Computed values

Within GGA-PBEsol, Sc-doped polar orthorhombic ZrO2 (Pca2₁) with Sc on 6.25% of cation sites and charge-compensating vacancies on 1.56% of O sites (clamped to the polar phase's (111) plane at +3% biaxial strain, in its own lowest orientation, one quasi-random Zr30Sc2O63 cell) (remark: not checked against measurements; the best-oriented polar phase is strongly distorted) is found to have a shortest edge of the pseudocubic cell of 5.109 Å, a middle edge of the pseudocubic cell of 5.127 Å and a longest edge of the pseudocubic cell of 5.306 Å.
rhombohedral LaRh3 (R-3m, rhombohedral) (r2SCAN structure) was studied in HSE, where its ballistic conductance per area (across the (0001) plane) equals 0.535 ×10¹⁵ S/m², its ballistic conductance per area (across the (10-10) plane) equals 0.628 ×10¹⁵ S/m², its ballistic conductance per area (across the (11-20) plane) equals 0.646 ×10¹⁵ S/m² and its ballistic conductance per area (across the (10-11) plane) equals 0.626 ×10¹⁵ S/m².